Calculated properties

Formula & Case & Method & Remark & Result \\
\hline
amorphous In-Zn oxide (In:Zn = 5:1) & In atom (bonded to 6 O at 2.07 to 2.63 Å), defect-free, quenched sample 5 & r2SCAN with semicore states & such values missed their lab check, which had only other elements; a learned potential made the glass & quadrupole coupling C_Q of ¹¹⁵In -209 MHz \\
amorphous In-Ga-Zn-O (In:Ga:Zn = 1:1:2) & In atom (bonded to 6 O; 2.44 Å from the defect) at an O vacancy (charge +2; the missing O was bonded to 4 In; nearest metals In at 2.3 Å, In at 2.4 Å, In at 2.4 Å, Zn at 2.8 Å and In at 3.3 Å) & DFT (r2SCAN) & such values missed their lab check, which had only other elements; a learned potential made the glass; includes a lasting rearrangement of the glass; the sign means little, as η is near 1 & quadrupole coupling C_Q of ¹¹⁵In -222 MHz; field-gradient asymmetry η 0.93 \\
amorphous In-Ga-Zn-O (In:Ga:Zn = 1:3:6) & In atom (neighbours O at 2.11, 2.16, 2.17, 2.17 and 2.30 Å; H at 1.82 Å; nearest metal Zn at 3.16 Å; 1.82 Å from the defect) at interstitial H (charge -1; as H on metal; nearest metals In at 1.8 Å, Zn at 1.9 Å, Zn at 2.5 Å, Zn at 3.0 Å and Zn at 3.0 Å) & LAK on r2SCAN geometries & such values missed their lab check, which had only other elements; a learned potential made the glass; usually not the lowest form at this charge & quadrupole coupling C_Q of ¹¹⁵In -221 MHz; field-gradient asymmetry η 0.55 \\
amorphous In-Ga oxide (In:Ga = 1:2) & In atom (bonded to 6 O; 3.69 Å from the defect) at interstitial H (charge -1; as H on metal; nearest metals Ga at 1.6 Å, In at 1.9 Å, Ga at 2.9 Å, Ga at 3.3 Å and In at 3.6 Å) & HSE06 on r2SCAN geometries & such values missed their lab check, which had only other elements; a learned potential made the glass; usually not the lowest form at this charge & quadrupole coupling C_Q of ¹¹⁵In 109 MHz \\
amorphous indium-zinc oxide (2:1 In:Zn) & In atom (bonded to 5 O; 2.97 Å from the defect) at two interstitial H from a split H2 (charge 0; as one H on metal and a hydroxyl; the metals nearest to either H are Zn at 1.6 Å, Zn at 1.7 Å, In at 2.6 Å, Zn at 2.6 Å and In at 2.6 Å) & LAK on r2SCAN geometries & such values missed their lab check, which had only other elements; a learned potential made the glass & quadrupole coupling C_Q of ¹¹⁵In -219 MHz \\
amorphous form of In$_2$O$_3$ & In atom (neighbours O at 2.11, 2.15, 2.16, 2.17, 2.18 and 2.32 Å; nearest metal In at 2.95 Å; 2.38 Å from the defect) at interstitial H (charge +1; as a hydroxyl; nearest metals In at 2.4 Å, In at 2.7 Å, In at 2.7 Å, In at 2.8 Å and In at 2.8 Å) & DFT (r2SCAN) & such values missed their lab check, which had only other elements; a learned potential made the glass & quadrupole coupling C_Q of ¹¹⁵In -183 MHz; field-gradient asymmetry η 0.83 \\
amorphous In-Ga-Zn oxide (In:Ga:Zn = 2:1:3) & In atom (bonded to 5 O; 2.76 Å from the defect) at interstitial H (charge +1; as a hydroxyl; nearest metals In at 2.7 Å, In at 2.8 Å, Zn at 2.8 Å, Zn at 2.8 Å and Ga at 3.1 Å) & DFT (r2SCAN) & such values missed their lab check, which had only other elements; a learned potential made the glass; includes a lasting rearrangement of the glass & quadrupole coupling C_Q of ¹¹⁵In -163 MHz; field-gradient asymmetry η 0.83 \\
amorphous In-Ga-Zn-O (In:Ga:Zn = 5:1:6) & In atom (bonded to 5 O; 3.81 Å from the defect) at interstitial H (charge +1; as a hydroxyl; nearest metals Zn at 2.5 Å, Zn at 2.5 Å, Zn at 2.5 Å, Zn at 2.6 Å and Zn at 2.8 Å) & DFT (r2SCAN) & such values missed their lab check, which had only other elements; a learned potential made the glass; includes a lasting rearrangement of the glass & quadrupole coupling C_Q of ¹¹⁵In 185 MHz; field-gradient asymmetry η 0.40 \\
amorphous indium-gallium oxide (2:1 In:Ga) & In atom (bonded to 6 O at 2.14 to 2.32 Å), sample 7, generated by quenching, no defect introduced & r2SCAN with semicore states & such values missed their lab check, which had only other elements; a learned potential made the glass; the sign means little, as η is near 1 & quadrupole coupling C_Q of ¹¹⁵In 154 MHz \\
amorphous indium-zinc oxide (1:2 In:Zn) & In atom (bonded to 6 O; 3.40 Å from the defect) at an O vacancy with two H 4.1 and 4.2 Å away (charge 0; as two H on metals; the missing O was bonded to 4 In; the metals nearest to the vacant site are In at 2.3 Å, In at 2.6 Å, In at 2.6 Å, In at 2.8 Å and Zn at 3.0 Å) & HSE06 on r2SCAN geometries & such values missed their lab check, which had only other elements; a learned potential made the glass & quadrupole coupling C_Q of ¹¹⁵In 299 MHz \\
amorphous In-Ga-Zn-O (In:Ga:Zn = 2:1:2) & In atom (with a share of the trapped electrons; neighbours O at 2.15, 2.19, 2.20 and 2.57 Å; nearest metal In at 2.93 Å; 1.46 Å from the defect) at an O vacancy (charge 0; the missing O was bonded to 2 In and 1 Ga; nearest metals In at 1.5 Å, In at 2.0 Å, Ga at 2.1 Å, Ga at 3.2 Å and Zn at 3.4 Å) & HSE06 on r2SCAN geometries & such values missed their lab check, which had only other elements; a learned potential made the glass; the sign means little, as η is near 1 & quadrupole coupling C_Q of ¹¹⁵In -256 MHz; field-gradient asymmetry η 0.91 \\
amorphous In-Ga-Zn oxide (In:Ga:Zn = 3:1:1) & In atom (bonded to 5 O; to 6 O without the defect; 2.57 Å from the defect) at an O vacancy (charge 0; the missing O was bonded to 4 In; nearest metals In at 1.8 Å, In at 2.1 Å, In at 2.4 Å, In at 2.6 Å and In at 3.8 Å) & HSE06 on r2SCAN geometries & such values missed their lab check, which had only other elements; a learned potential made the glass & quadrupole coupling C_Q of ¹¹⁵In -216 MHz \\
a-InGaZnO$_4$ at a low density of 4.75 g/cm³ & In atom (bonded to 6 O; to 5 O without the defect; 3.97 Å from the defect) at an O vacancy (charge +2; the missing O was bonded to 2 In and 1 Ga; nearest metals Ga at 2.1 Å, In at 2.3 Å, In at 3.2 Å, In at 3.2 Å and Zn at 4.0 Å) & DFT (r2SCAN) & such values missed their lab check, which had only other elements; a learned potential made the glass; includes a lasting rearrangement of the glass; the sign means little, as η is near 1 & quadrupole coupling C_Q of ¹¹⁵In -247 MHz; field-gradient asymmetry η 0.99 \\
amorphous In-Ga-Zn-O (In:Ga:Zn = 4:1:1) & In atom (bonded to 6 O at 2.09 to 2.52 Å), sample 5, generated by quenching, no defect introduced & LAK on r2SCAN geometries & such values missed their lab check, which had only other elements; a learned potential made the glass; the sign means little, as η is near 1 & quadrupole coupling C_Q of ¹¹⁵In -179 MHz \\
amorphous indium-gallium oxide (3:1 In:Ga) & In atom (bonded to 5 O and 1 H; to 6 O without the defect; 1.94 Å from the defect) at interstitial H (charge -1; as H on metal; nearest metals In at 1.9 Å, In at 1.9 Å, In at 2.4 Å, In at 3.1 Å and In at 3.2 Å) & LAK on r2SCAN geometries & such values missed their lab check, which had only other elements; a learned potential made the glass; usually not the lowest form at this charge & quadrupole coupling C_Q of ¹¹⁵In 161 MHz \\
amorphous indium-zinc oxide (1:3 In:Zn) & In atom (bonded to 6 O at 2.03 to 2.30 Å), sample 7, generated by quenching, no defect introduced & LAK on r2SCAN geometries & such values missed their lab check, which had only other elements; a learned potential made the glass & quadrupole coupling C_Q of ¹¹⁵In 204 MHz \\
amorphous In-Ga-Zn-O (In:Ga:Zn = 2:1:1) & In atom (bonded to 4 O; 3.14 Å from the defect) at interstitial H (charge -1; as a hydroxyl; nearest metals Zn at 2.6 Å, In at 2.7 Å, In at 3.0 Å, In at 3.1 Å and In at 3.1 Å) & DFT (r2SCAN) & such values missed their lab check, which had only other elements; a learned potential made the glass; metals trap two of the electrons, and in HSE06 such forms are almost never as stable as charge +1; includes a lasting rearrangement of the glass & quadrupole coupling C_Q of ¹¹⁵In 259 MHz; field-gradient asymmetry η 0.51 \\
amorphous In-Ga-Zn-O (In:Ga:Zn = 10:1:1) & In atom (bonded to 5 O; 3.14 Å from the defect) at interstitial H (charge +1; as a hydroxyl; nearest metals In at 2.7 Å, In at 2.7 Å, In at 2.9 Å, Zn at 3.1 Å and In at 3.1 Å) & LAK on r2SCAN geometries & such values missed their lab check, which had only other elements; a learned potential made the glass & quadrupole coupling C_Q of ¹¹⁵In 151 MHz \\
amorphous indium-zinc oxide (1:5 In:Zn) & In atom (bonded to 5 O; 3.08 Å from the defect) at an O vacancy holding two H (charge 0; as two H on metals; the missing O was bonded to 4 Zn; nearest metals Zn at 1.7 Å, Zn at 2.0 Å, Zn at 2.1 Å, Zn at 2.6 Å and In at 3.1 Å) & DFT (r2SCAN) & such values missed their lab check, which had only other elements; a learned potential made the glass & quadrupole coupling C_Q of ¹¹⁵In -188 MHz; field-gradient asymmetry η 0.76 \\
amorphous indium-zinc oxide (1:1 In:Zn) & In atom (bonded to 6 O; 3.80 Å from the defect) at an O vacancy (charge 0; the missing O was bonded to 2 In and 2 Zn; nearest metals In at 1.7 Å, In at 2.0 Å, Zn at 2.1 Å, Zn at 2.5 Å and In at 3.6 Å) & LAK on r2SCAN geometries & such values missed their lab check, which had only other elements; a learned potential made the glass & quadrupole coupling C_Q of ¹¹⁵In -188 MHz \\
amorphous In-Ga oxide (In:Ga = 1:5) & In atom (bonded to 6 O; to 5 O without the defect; 3.74 Å from the defect) at an O vacancy holding one H (charge +1; as H on metal; the missing O was bonded to 3 Ga; nearest metals Ga at 1.5 Å, Ga at 1.9 Å, Ga at 3.4 Å, Ga at 3.6 Å and Ga at 3.6 Å) & HSE06 on r2SCAN geometries & such values missed their lab check, which had only other elements; a learned potential made the glass; includes a lasting rearrangement of the glass & quadrupole coupling C_Q of ¹¹⁵In 211 MHz \\
amorphous In-Ga-Zn-O (In:Ga:Zn = 3:2:1) & In atom (bonded to 6 O; 3.77 Å from the defect) at an O vacancy holding one H (charge -1; as H on metal; the missing O was bonded to 1 In, 1 Ga and 2 Zn; nearest metals Ga at 1.8 Å, Zn at 1.8 Å, In at 2.4 Å, Zn at 2.4 Å and Ga at 2.6 Å) & LAK on r2SCAN geometries & such values missed their lab check, which had only other elements; a learned potential made the glass; it may ionize in a larger cell; metals trap two of the electrons, and in HSE06 such forms are almost never as stable as charge +1 & quadrupole coupling C_Q of ¹¹⁵In 252 MHz \\
amorphous In-Ga-Zn-O (In:Ga:Zn = 1:1:4) & In atom (bonded to 5 O; 3.89 Å from the defect) at an O vacancy holding one H (charge -1; as H on metal; the missing O was bonded to 1 Ga and 2 Zn; nearest metals Ga at 1.6 Å, Zn at 1.7 Å, Zn at 2.3 Å, Zn at 3.1 Å and Zn at 3.2 Å) & LAK on r2SCAN geometries & such values missed their lab check, which had only other elements; a learned potential made the glass; metals trap two of the electrons, and in HSE06 such forms are almost never as stable as charge +1 & quadrupole coupling C_Q of ¹¹⁵In 204 MHz \\
amorphous indium-gallium oxide (1:1 In:Ga) & In atom (with a share of the trapped electrons; neighbours O at 2.11, 2.20, 2.24 and 2.33 Å; nearest metal In at 2.66 Å; 3.5 Å from the defect) at interstitial H (charge -1; as a hydroxyl; nearest metals Ga at 2.3 Å, Ga at 2.6 Å, In at 2.6 Å, Ga at 2.6 Å and In at 2.7 Å) & LAK on r2SCAN geometries & such values missed their lab check, which had only other elements; a learned potential made the glass; metals trap two of the electrons, and in HSE06 such forms are almost never as stable as charge +1; includes a lasting rearrangement of the glass & quadrupole coupling C_Q of ¹¹⁵In -285 MHz; field-gradient asymmetry η 0.61 \\